DFT results

[r²SCAN+rVV10//rev-vdW-DF2] reaction IrF6(g) + 3 H2O(g) → Ir(s) + 3/2 O2(g) + 6 HF(g) (remark: this method missed its lab check, putting depositions too far uphill): electronic contribution to the reaction energy = 1.55 eV, reaction free energy at 200 °C with each gas at 1 bar = -0.97 eV, reaction free energy at 300 °C with each gas at 1 bar = -1.45 eV, reaction free energy at 400 °C with each gas at 1 bar = -1.93 eV
[r²SCAN+rVV10//rev-vdW-DF2] reaction Ru(CH2CHCH2)2(cod)(g) + 3/2 CH3OH(g) → Ru(s) + 14/3 CH3CHCH2(g) + 3/2 CO(g), cod: 1,5-cyclooctadiene (remark: this method missed its lab check, putting depositions too far uphill): electronic contribution to the reaction energy = 1.23 eV, reaction free energy at 200 °C with each gas at 1 bar = -2.71 eV, reaction free energy at 300 °C with each gas at 1 bar = -3.45 eV, reaction free energy at 400 °C with each gas at 1 bar = -4.20 eV
[RPBE//rev-vdW-DF2] the reaction Ir(C2H4)2Cp(g) + 1/2 [Al(N(CH3)2)3]2(g) → IrAl(s) + 2/3 CpH(g) + 3 CH3NCH2(g) + 8/3 C2H4(g) + 1/3 CH4(g) (remark: this method missed its lab check, putting depositions too far uphill): electronic contribution to the reaction energy = 1.20 eV, reaction free energy at 200 °C with each gas at 1 bar = -3.33 eV, reaction free energy at 300 °C with each gas at 1 bar = -4.17 eV, reaction free energy at 400 °C with each gas at 1 bar = -5.01 eV
[optB88-vdW//rev-vdW-DF2] the reaction MoCl5(g) + 13/2 SiH2Cl2(g) → MoSi2(s) + 9/2 SiCl4(g) + 13/2 H2(g) (remark: this method missed its lab check, putting depositions too far uphill): electronic contribution to the reaction energy = -4.32 eV, reaction free energy at 200 °C with each gas at 1 bar = -5.49 eV, reaction free energy at 300 °C with each gas at 1 bar = -5.68 eV, reaction free energy at 400 °C with each gas at 1 bar = -5.88 eV
[rev-vdW-DF2] reaction Rh(C2H4)2Cp(g) + 5/2 CH3OH(g) → Rh(s) + 2 C2H4(g) + 5/2 HCHO(g) + 5/2 C2H2(g) + 5/2 H2(g) (remark: this method missed its lab check, putting depositions too far uphill): electronic contribution to the reaction energy = 8.48 eV, reaction free energy at 200 °C with each gas at 1 bar = 3.29 eV, reaction free energy at 300 °C with each gas at 1 bar = 2.41 eV, reaction free energy at 400 °C with each gas at 1 bar = 1.53 eV
[optB88-vdW//rev-vdW-DF2] reaction MoO2Cl2(g) + 1/2 chd(g) → Mo(s) + 1/3 C6H6(g) + CO2(g) + 2 HCl(g), chd: 1,3-cyclohexadiene (remark: this method missed its lab check, putting depositions too far uphill): electronic contribution to the reaction energy = 1.55 eV, reaction free energy at 200 °C with each gas at 1 bar = 0.31 eV, reaction free energy at 300 °C with each gas at 1 bar = 0.09 eV, reaction free energy at 400 °C with each gas at 1 bar = -0.14 eV
[rev-vdW-DF2] reaction Rh(CH2CHCH2)3(g) + Al(C2H5)3(g) → RhAl(s) + 5/2 CH3CHCH2(g) + 15/4 C2H4(g) (remark: this method missed its lab check, putting depositions too far uphill): electronic contribution to the reaction energy = -1.08 eV, reaction free energy at 200 °C with each gas at 1 bar = -4.41 eV, reaction free energy at 300 °C with each gas at 1 bar = -5.06 eV, reaction free energy at 400 °C with each gas at 1 bar = -5.69 eV
[r²SCAN+rVV10//rev-vdW-DF2] reaction 2 Ru(chd)(CO)3(g) + 3 SiH2I2(g) → Ru2Si3(s) + 2 chd(g) + 6 CO(g) + 3 H2(g) + 3 I2(g), chd: 1,3-cyclohexadiene (remark: this method missed its lab check, putting depositions too far uphill): electronic contribution to the reaction energy = 6.87 eV, reaction free energy at 200 °C with each gas at 1 bar = 0.79 eV, reaction free energy at 300 °C with each gas at 1 bar = -0.36 eV, reaction free energy at 400 °C with each gas at 1 bar = -1.50 eV
[r²SCAN+rVV10//rev-vdW-DF2] reaction 3 Ir(EtCp)(cod)(g) + 10 SiH3Cl(g) → Ir3Si5(s) + 3 cyclo[C(CHCH3)CHCHCHCH](g) + 3 CHCCCH(g) + 5 SiCl2(g) + 6 C2H2(g) + 51/2 H2(g), cod: 1,5-cyclooctadiene (remark: this method missed its lab check, putting depositions too far uphill): electronic contribution to the reaction energy = 37.02 eV, reaction free energy at 200 °C with each gas at 1 bar = 12.74 eV, reaction free energy at 300 °C with each gas at 1 bar = 8.51 eV, reaction free energy at 400 °C with each gas at 1 bar = 4.21 eV
[optB88-vdW//rev-vdW-DF2] reaction Ru(EtCp)2(g) + 1/2 [Al(N(CH3)2)3]2(g) → RuAl(s) + 47/20 cyclo[C(CHCH3)CHCHCHCH](g) + 11/20 CH3NCH2(g) + 49/20 HCN(g) + 6 H2(g) (remark: this method missed its lab check, putting depositions too far uphill): electronic contribution to the reaction energy = 9.55 eV, reaction free energy at 200 °C with each gas at 1 bar = 0.99 eV, reaction free energy at 300 °C with each gas at 1 bar = -0.46 eV, reaction free energy at 400 °C with each gas at 1 bar = -1.92 eV
[optB88-vdW//rev-vdW-DF2] reaction 3/2 MoSi2(s) + MoF6(g) → 1/2 Mo5Si3(s) + 3/2 SiF4(g) (remark: this method missed its lab check, putting depositions too far uphill): electronic contribution to the reaction energy = -5.60 eV, reaction free energy at 200 °C with each gas at 1 bar = -5.95 eV, reaction free energy at 300 °C with each gas at 1 bar = -6.03 eV, reaction free energy at 400 °C with each gas at 1 bar = -6.10 eV
[r²SCAN+rVV10//rev-vdW-DF2] the reaction Al(CH3CH(CH2)CH3)3(g) → 1/4 Al4C3(s) + 9/2 C(s) + 27/4 CH4(g) (remark: this method missed its lab check, putting depositions too far uphill): electronic contribution to the reaction energy = -3.08 eV, reaction free energy at 200 °C with each gas at 1 bar = -6.95 eV, reaction free energy at 300 °C with each gas at 1 bar = -7.65 eV, reaction free energy at 400 °C with each gas at 1 bar = -8.34 eV
[rev-vdW-DF2] reaction Pt(CH3)2(cod)(g) + 1/2 Si2Cl6(g) → PtSi(s) + CH2CHCCH(g) + 1/2 C2H4(g) + 3/2 C2H2(g) + 2 CH3(g) + 3 HCl(g), cod: 1,5-cyclooctadiene (remark: this method missed its lab check, putting depositions too far uphill): electronic contribution to the reaction energy = 10.71 eV, reaction free energy at 200 °C with each gas at 1 bar = 4.74 eV, reaction free energy at 300 °C with each gas at 1 bar = 3.67 eV, reaction free energy at 400 °C with each gas at 1 bar = 2.60 eV
[RPBE//rev-vdW-DF2] reaction TiCl4(g) + 7/2 [AlH(CH3)2]2(g) → TiAl2(s) + 4 Al(CH3)2Cl(g) + AlH2(CH3)(g) + 5 CH4(g) (remark: this method missed its lab check, putting depositions too far uphill): electronic contribution to the reaction energy = -2.01 eV, reaction free energy at 200 °C with each gas at 1 bar = -5.34 eV, reaction free energy at 300 °C with each gas at 1 bar = -6.06 eV, reaction free energy at 400 °C with each gas at 1 bar = -6.76 eV
[rev-vdW-DF2] reaction NbCp(CO)4(g) + 2 SiH4(g) → NbSi2(s) + 5/3 CH3CCH(g) + 4 CO(g) + 19/6 H2(g) (remark: this method missed its lab check, putting depositions too far uphill): electronic contribution to the reaction energy = 4.11 eV, reaction free energy at 200 °C with each gas at 1 bar = -0.07 eV, reaction free energy at 300 °C with each gas at 1 bar = -0.88 eV, reaction free energy at 400 °C with each gas at 1 bar = -1.69 eV
[r²SCAN+rVV10//rev-vdW-DF2] overall reaction Co(CO)4(g) + 4 SiH3Cl(g) = CoSi2(s) + 2 SiCl2(g) + 4 CO(g) + 6 H2(g) (remark: this method missed its lab check, putting depositions too far uphill): electronic contribution to the reaction energy = 4.16 eV, reaction free energy at 200 °C with each gas at 1 bar = -0.33 eV, reaction free energy at 300 °C with each gas at 1 bar = -1.17 eV, reaction free energy at 400 °C with each gas at 1 bar = -2.01 eV